## TaNb2C3 (space group Immm)
PBEsol results
average volume per atom: 11.0 Å^3/atom